We ran r2SCAN-D4//ωB97X-D3(BJ) on the gas-phase dissociative ionization e⁻ + HfCl3I → HfCl2I + Cl⁺ + 2 e⁻ (remark: not checked against measurements) and found that its thermochemical reaction threshold ΔE(0 K) is 18.27 eV.
When the gas-phase dissociative ionization e⁻ + InCl3(PMe3) → InCl3 + PMe3⁺ + 2 e⁻ is calculated with r2SCAN-D4//ωB97X-D3(BJ) (remark: not checked against measurements), the thermochemical reaction threshold ΔE(0 K) is 9.06 eV.
When the electron-induced loss of a singly charged fluorine cation from gas-phase SnF4(NH3) leaving neutral SnF3(NH3) and 2 free electrons is calculated with ωB97M-V//ωB97X-D3(BJ) (remark: not checked against measurements), the thermochemical reaction threshold ΔE(0 K) is 22.18 eV.
When the gas-phase dissociative electron attachment e⁻ + InH2(OEt) → InH(OEt) + H⁻ is calculated with ωB97M-V//ωB97X-D3(BJ) (remark: not checked against measurements), the thermochemical reaction threshold ΔE(0 K) is 2.22 eV.
When the gas-phase dissociative electron attachment e⁻ + ZrCpMe → ZrMe + Cp⁻ is calculated with r2SCAN-D4//ωB97X-D3(BJ) (remark: not checked against measurements; a ground state's spin is unsure), the thermochemical reaction threshold ΔE(0 K) is 2.78 eV.
When electron-impact ion-pair formation from gas-phase SiCl3(O2CH) giving SiCl2(O2CH)⁺ and Cl⁻ is calculated with B2GP-PLYP-D3(BJ)//ωB97X-D3(BJ) (remark: not checked against measurements), the thermochemical reaction threshold ΔE(0 K) is 7.91 eV.
We ran ωB97M-V//ωB97X-D3(BJ) on the gas-phase dissociative electron attachment e⁻ + CuCl(PMe3) → CuCl⁻ + PMe3 (remark: not checked against measurements) and found that its thermochemical reaction threshold ΔE(0 K) is 0.91 eV.
When the gas-phase dissociative ionization e⁻ + Zr(SiMe3)Cl3 → Zr(SiMe3)Cl2 + Cl⁺ + 2 e⁻ is calculated with B2GP-PLYP-D3(BJ)//ωB97X-D3(BJ) (remark: not checked against measurements), the thermochemical reaction threshold ΔE(0 K) is 18.22 eV.
We ran PBE0-D3(BJ)//ωB97X-D3(BJ) on the ion-pair process e⁻ + W(C2H4)(CO)4 → [W(CO)4]⁻ + [C2H4]⁺ + e⁻ (gas phase) (remark: not checked against measurements) and found that its thermochemical reaction threshold ΔE(0 K) is 9.99 eV.
We ran B2GP-PLYP-D3(BJ)//ωB97X-D3(BJ) on the gas-phase ion-pair formation e⁻ + LaMe3 → LaMe2⁺ + CH3⁻ + e⁻ (remark: not checked against measurements) and found that its thermochemical reaction threshold ΔE(0 K) is 7.92 eV.
When the gas-phase dissociative electron attachment e⁻ + HfEtCl2 → HfCl2⁻ + C2H5 is calculated with r2SCAN-D4//ωB97X-D3(BJ) (remark: not checked against measurements), the thermochemical reaction threshold ΔE(0 K) is 1.70 eV.
We ran PBE0-D3(BJ)//ωB97X-D3(BJ) on the gas-phase dissociative electron attachment e⁻ + HfOCl2 → HfOCl⁻ + Cl (remark: not checked against measurements) and found that its thermochemical reaction threshold ΔE(0 K) is 3.09 eV.
We ran B2GP-PLYP-D3(BJ)//ωB97X-D3(BJ) on the gas-phase ion-pair formation e⁻ + HfCpCl2 → HfCl2⁺ + Cp⁻ + e⁻ (remark: not checked against measurements) and found that its thermochemical reaction threshold ΔE(0 K) is 10.43 eV.
When the gas-phase ion-pair formation e⁻ + SH(OiPr) → SH⁻ + OiPr⁺ (rearranged) + e⁻ is calculated with ωB97M-V//ωB97X-D3(BJ) (remark: not checked against measurements), the thermochemical reaction threshold ΔE(0 K) is 5.92 eV.
We ran PBE0-D3(BJ)//ωB97X-D3(BJ) on the gas-phase dissociative electron attachment e⁻ + PMe2(SMe) → PMe(SMe)⁻ + CH3 (remark: not checked against measurements) and found that its thermochemical reaction threshold ΔE(0 K) is 1.82 eV.
When the NH2⁻ + SnCl3 fragmentation channel in DEA to gaseous SnCl3(NH2) is calculated with B2GP-PLYP-D3(BJ)//ωB97X-D3(BJ) (remark: not checked against measurements), the thermochemical reaction threshold ΔE(0 K) is 2.34 eV.
When dissociative ionization of gas-phase NiOF by electron impact to give NiO⁺ + F + 2e⁻ is calculated with ωB97M-V//ωB97X-D3(BJ) (remark: not checked against measurements), the thermochemical reaction threshold ΔE(0 K) is 13.59 eV.
We ran B2GP-PLYP-D3(BJ)//ωB97X-D3(BJ) on the electron-induced loss of a singly charged chlorine cation from gas-phase RhCl2 leaving neutral RhCl and 2 free electrons (remark: not checked against measurements) and found that its thermochemical reaction threshold ΔE(0 K) is 15.87 eV.
When the fragmentation of an isolated Ca(O2CH)2 molecule into Ca(O2CH)⁻ and O2CH upon electron attachment is calculated with CCSD(T)//ωB97X-D3(BJ) (remark: not checked against measurements), the thermochemical reaction threshold ΔE(0 K) is 5.07 eV.
We ran B2GP-PLYP-D3(BJ)//ωB97X-D3(BJ) on the gas-phase ion-pair formation e⁻ + Rh(Me-amd)(CO)2 → Rh(Me-amd)(CO)⁻ + CO⁺ + e⁻ (Me-amd: N,N'-dimethylacetamidinato) (remark: not checked against measurements) and found that its thermochemical reaction threshold ΔE(0 K) is 15.12 eV.
When the fragmentation of an isolated TaF3(NH2) molecule into TaF3⁻ and NH2 upon electron attachment is calculated with ωB97M-V//ωB97X-D3(BJ) (remark: not checked against measurements), the thermochemical reaction threshold ΔE(0 K) is 2.97 eV.
We ran B2GP-PLYP-D3(BJ)//ωB97X-D3(BJ) on the gas-phase dissociative ionization e⁻ + SiMe2F → SiMe2⁺ + F + 2 e⁻ (remark: not checked against measurements) and found that its thermochemical reaction threshold ΔE(0 K) is 13.19 eV.
When the gas-phase dissociative electron attachment e⁻ + SnF3Cl → SnF2Cl⁻ + F is calculated with B2GP-PLYP-D3(BJ)//ωB97X-D3(BJ) (remark: not checked against measurements), the thermochemical reaction threshold ΔE(0 K) is 0.36 eV.
We ran r2SCAN-D4//ωB97X-D3(BJ) on the reaction SeBr3(g) + e⁻ → SeBr2⁻(g) + Br(g) (remark: not checked against measurements) and found that its thermochemical reaction threshold ΔE(0 K) is -1.54 eV.